Zr substituting for Ti at the (113) twin boundary in C54 TiSi2 (one solute atom per 0.72 nm², with a the shortest axis and c the longest) was studied in PBEsol (remark: not checked against measurements), where its segregation energy from a substitutional site in bulk TiSi2 (negative if bound) (most stable site) equals -0.38 eV.